DFT results

compound; symmetry; case; theory; remark; result
Pca2_1 Hf0.5Zr0.5O2:(La,Sc) with 3.12% La and 3.12% Sc on the cation sublattice and 1.56% charge-compensating V_O on the O sublattice; -; unstressed, one Hf15Zr15LaScO63 special quasi-random structure, single-domain, long axis labelled 1, positive 3 along the polarization relative to the fluorite parent phase; PBEsol; not checked against measurements; "piezoelectric constant d33 -2.4 pm/V; piezoelectric constant d31 -1.9 pm/V; piezoelectric constant d32 -3.1 pm/V; piezoelectric constant d15 -2.8 pm/V; piezoelectric constant d24 8.0 pm/V; piezoelectric constant d33,f of a clamped film (along c) -3.98 pm/V"
the gas-phase reaction SiH3(NsBu2) + NH3 → SiH3(NH2) + HNsBu2; -; -; transition-state theory on ωB97M-V//PBE0-D3(BJ); "not checked against measurements; the barrier from the reactants' complex may be much higher"; "log10 of the rate per molecule in s⁻¹ under 100 Pa of the co-reactant (200 °C) -12.0; log10 of the rate per molecule in s⁻¹ under 100 Pa of the co-reactant (300 °C) -9.6; log10 of the rate per molecule in s⁻¹ under 100 Pa of the co-reactant (400 °C) -7.9"
amorphous InGaZnO4 of low density (5.24 g/cm³); -; "Zn atom (bonded to 4 O; 2.14 Å from the defect) at an O vacancy holding one H (charge +1; as H on metal; the missing O was bonded to 1 Ga and 2 Zn; nearest metals Ga at 1.6 Å, Zn at 2.0 Å, Zn at 2.1 Å, Zn at 3.4 Å and Ga at 3.6 Å)"; HSE06 on r2SCAN geometries; "such values missed their lab check; a learned potential made the glass"; quadrupole coupling C_Q of ⁶⁷Zn 30.2 MHz
atomic I adsorbed on Al-terminated RuAl(100); -; -; optB88-vdW//rev-vdW-DF2; the same calculation in rev-vdW-DF2 missed its lab check on binding energies; "harmonic free energy of adsorption at 10 Pa (200 °C) -2.17 eV; harmonic free energy of adsorption at 10 Pa (300 °C) -1.97 eV; harmonic free energy of adsorption at 10 Pa (400 °C) -1.77 eV"
dissociation of adsorbed CH3CHO into adsorbed CH3CO and an adsorbed H atom on Si-terminated IrSi(011) (axes b < a < c); -; -; optB88-vdW//rev-vdW-DF2; not checked against measurements; reaction energy (each species adsorbed separately) -0.02 eV
single adsorbed Co atom on Co(0001) surface-alloyed with Si to 25% of the top layer; -; -; RPBE; the added element's arrangement is assumed; "distance to the nearest Co atom (at its lowest site) 2.26 Å; height above the clean surface's outermost atom (at its lowest site) 1.61 Å; Bader charge (at its lowest site) -0.07 e; magnitude of its Hirshfeld spin moment (at its lowest site) 1.87 μB"
yttrium–bismuth neutral-atom pair in isolation; -; lowest-energy electronic solution found, interaction potential in units of the bare nucleus–nucleus Coulomb energy; scalar-relativistic r2SCAN; not checked against measurements; "screening function (0.8 Å apart) 0.0128; screening function (0.9 Å apart) 0.00897; screening function (1 Å apart) 0.00640"
a-In–Ga–Zn–O with cation ratio In:Ga:Zn = 5:1:6; -; "O atom (bonded to 1 In, 1 Ga and 2 Zn; 3.06 Å from the defect) at an O vacancy (charge 0; the missing O was bonded to 3 In and 1 Zn; nearest metals In at 1.5 Å, Zn at 1.8 Å, In at 2.3 Å, In at 2.9 Å and Zn at 3.3 Å)"; HSE06 on r2SCAN geometries; "such values missed their lab check; a learned potential made the glass"; quadrupole coupling C_Q of ¹⁷O 4.46 MHz
LuNiPb; #189; r2SCAN-relaxed structure; LAK; -; mean Fermi velocity 5.23 ×10⁵ m/s
gas-phase reaction SiH3Me + HF → SiH3F + CH4; -; -; ωB97M(2)//PBE0-D3(BJ); -; reaction enthalpy at 298 K -127.7 kJ/mol
freestanding (010)-oriented HfO2 thin film 2 cation layers thick, cut from the ferroelectric orthorhombic Pca2_1 phase; -; polar axis ∥ c, adsorbate-free; r2SCAN+rVV10; not checked against measurements; mean bond length in cation layer 1 (counted from the surface, mean of both faces) 2.063 Å
diamond cubic Si; -; nearest-neighbor Pt(Si)–Al(Si) pair, charge 0, spin 1/2, about C1 symmetry, nucleus: Al with 3 Si at 2.43 to 2.45 Å and 1 Pt at 2.44 Å, part of the defect, 3.86 Å from the atom with the most spin; PBEsol on HSE06 geometries; -; "quadrupole coupling eQVzz/h of ²⁷Al 7.68 MHz; net spin on the atom (in its Voronoi cell) 0.023 electrons"
bare Cu(111); -; ordered monolayer of the alcohol C4H10O (R-OH → RO* + ½ H2, R = butyl), 5.21 molecules per nm², 2 per cell; r2SCAN+rVV10 on rev-vdW-DF2 geometries; not checked against measurements; "reaction energy per molecule (from the uncoated surface and the gas, negative if favourable) -0.61 eV; work function of the uncoated surface 4.95 eV"
(10-14) surface of MnCl2; -; reaction Mn(hfac)2* → Mn vacancy + Mn(hfac)2(g) at a top Mn atom (originally bonded to 5 Cl), 1.58 nm^2 surface supercell; rev-vdW-DF2//r2SCAN+rVV10; not checked against measurements; desorption energy of the etch product 1.55 eV
hexagonal GaN; -; Pt(i), μ_tot(q = +4) = 0 μB, μ_tot(q = +3) = 1 μB; r2SCAN; "one charge is never the lowest (negative U); one charge would lose its carrier to a band; from an extrapolated curve; such barriers missed their lab check, and real ones can be far lower"; classical capture barrier from the configuration-coordinate curves (electron capture at charge +4) 1.52 eV
amorphous SiOCN with 11% H (modelled as Si40O40N18C10H14); -; reaction Si-O + NH3 → Si-NH2 + H-O of one molecule with one Si-O bond, at one 1.62 Å bond picked as typical, with the attacked Si bonded to 3 O and 1 N, and the leaving O to 2 Si at an angle of 120° to the bond, with the molecule beside it, before it reacts; r2SCAN+rVV10; the glass is a bond-switching model; "Bader charge of the attacked Si 3.21 e; Bader charge of the leaving O -1.64 e; Bader charge of the molecule's N -1.20 e; Bader charge of the transferred H 0.43 e"
gas-phase reaction CH3CH2SH + Si(O)(OSiH3)3 → CH3CHSH + Si(OH)(OSiH3)3; -; "second reactant: a molecular model of a non-bridging oxygen, which is an Si-O radical; surface modeled: silica"; PW6B95-D3(BJ)//ωB97X-D3(BJ); not checked against measurements; reaction enthalpy at 298 K -117.8 kJ/mol
molecule of O2 occupying an interstice in an amorphous oxide of In and Ga in the atomic ratio 2:1; -; at a site beside a void where it rests at charge 0 as a triplet O2 molecule, with O bonded to In at 2.60 Å, and O bonded to In at 2.54 Å, Fermi level at the conduction band minimum, against O2 gas; HISS; "a learned potential made the glass; not checked against measurements, and a related check on crystals missed; without dispersion; one site in one model; includes a lasting rearrangement of the glass"; "formation energy (charge 0) 0.59 eV; formation energy (charge -1) -0.74 eV; formation energy (charge -2) -2.07 eV"
Mo; Im-3m; free-standing 2.9 nm thick (110) film, 13 atomic layers, 300 K, current along [001]; r2SCAN; not checked against measurements; "ballistic conductance per width (Fermi level shifted by -0.2 eV) 44.9 G₀/nm; ballistic conductance per width (Fermi level shifted by -0.1 eV) 47.4 G₀/nm; ballistic conductance per width (Fermi level shifted by +0.1 eV) 48.9 G₀/nm; ballistic conductance per width (Fermi level shifted by +0.2 eV) 51.3 G₀/nm"
initially bare W(110), after adsorbing 21.2 F per nm²; -; reaction HF(g) → F(surface) + 1/2 H2(g), 0.85 nm² cell; r2SCAN+rVV10; "this method missed its lab check; a rebuilt layer, which a real surface needn't reach"; mean reaction energy (from zero up to this coverage) -1.08 eV
interfacial Ru in the Cu(111)/N-TiN(111) coincidence interface (N-terminated TiN); -; 1 solute per 0.66 nm², 4:3 surface unit cell match, twist angle 30°, TiN strain -2.4% and -2.4%; PBEsol; "the same calculation in r2SCAN missed its lab check; an idealized interface, with no sites tried inside the TiN; the two sides sheared, so it depends on the coverage"; Rice-Wang change in the work of separation per solute atom (negative if embrittling) (solute on the TiN fracture surface) -0.55 eV
dissociative attachment process e + SnO2 → O⁻ + SnO in the gas phase; -; -; CCSD(T)//ωB97X-D3(BJ); not checked against measurements; thermochemical threshold energy at 0 K 1.04 eV
Al3Sc; Pm-3m; dissolved Pd, rich limits set by the pure elements or spontaneous vacancies, ignoring other compounds; optB86b-vdW on r2SCAN geometries; the same calculation in r2SCAN missed its lab check; "equilibrium activation energy of diffusion by Al vacancies, from its most stable site (Al-rich) 2.87 eV; equilibrium activation energy of diffusion by Al vacancies, from its most stable site (Sc-rich) 2.23 eV"
Gd:ZrO2 in the antipolar Pbca phase, 6.25 cation% Gd, with compensating V_O on 1.56% of O sites; -; on a (111) polar-phase template at -3% epitaxial strain, in its own energetically favored orientation, one Zr30Gd2O63 quasirandom configuration; r2SCAN+rVV10; not checked against measurements; "shortest edge of the pseudocubic cell 5.016 Å; middle edge of the pseudocubic cell 5.075 Å; longest edge of the pseudocubic cell 5.218 Å"
CuAl; #12; Si(Al), the 4i Al position whose shortest interatomic distance is 2.43 Å, to Cu, lattice parameter β = 125°; RPBE + defect scattering theory; not checked against measurements; residual resistivity in the dilute limit (averaged over directions) 2.44 μΩ cm per at.%
Ge; #227; cobalt replacing germanium at the Shockley partial of 30° character, Burgers vector 1/6⟨112⟩, line along ⟨110⟩, glide plane (111), core structure: glide set, with its core atoms paired along the line, one defect per 16.1 Å of line; r2SCAN; -; "distance from Co to its nearest atom (at the core, charge -1) 2.36 Å; Löwdin charge of Co (at the core, charge -1) 0.71 e; Hirshfeld moment of Co (at the core, charge -1) 1.73 μB; distance of its best site from the core's centre (charge -1) 2.1 Å; excess Voronoi volume of its best site in the clean core (charge -1) 8.5 %"
an O vacancy in amorphous In-Zn oxide (In:Zn = 2:1); -; mean over sites; HSE06; "a learned potential made the glass; not checked against measurements"; lowest single-hop barrier (charge +2, the vacancy moves) 0.64 eV
dissociative electron attachment to gas-phase CS yielding S⁻ and C; -; -; B2GP-PLYP-D3(BJ)//ωB97X-D3(BJ); not checked against measurements; thermochemical threshold energy at 0 K 5.16 eV
monoclinic ZrO2; -; Rh(Zr), μ_tot(q = +1) = 2 μB, μ_tot(q = 0) = 1 μB; HISS + one-dimensional multiphonon theory with HSE06 coupling; "the carrier changes its orbital on the way; the host also self-traps holes; such values missed their lab check badly, and real capture can be far faster"; direct multiphonon capture cross-section at 300 K (hole capture at charge 0) 1.5e-15 cm²
NH3 adsorbed on bare ZrN(100); -; coverage 0.73 per nm², intact; vdW-DF2; "the same calculation in r2SCAN+rVV10 missed its lab check; the program warned about an electronic state"; adsorption energy (negative if bound) -0.93 eV
clean Ru(0001); -; "dichlorobis(cyclopentadienyl)hafnium adsorbed on a full inhibitor layer of aniline (bound by aniline → C6H6N* + ½ H2; 1.9 per nm²), less one molecule per cell,, simulation cell cross-section 1.57 nm²"; transition-state theory on r2SCAN+rVV10; "not checked against measurements; with estimated vibrations"; "Arrhenius activation energy of molecular desorption (250 °C) 1.73 eV; log10 of the prefactor of molecular desorption in s⁻¹ (250 °C) 19.2; log10 of the rate constant of molecular desorption in s⁻¹ (150 °C) -1.5; log10 of the rate constant of molecular desorption in s⁻¹ (250 °C) 2.5; log10 of the rate constant of molecular desorption in s⁻¹ (350 °C) 5.2"
a single Hf adatom on monolayer MoS2; -; -; rev-vdW-DF2; "the same calculation in r2SCAN+rVV10 missed its lab check on metal adatoms; the adatom is metastable, as it's lower once it enters or rearranges the surface"; adsorption energy from the free atom (negative if bound) -2.901 eV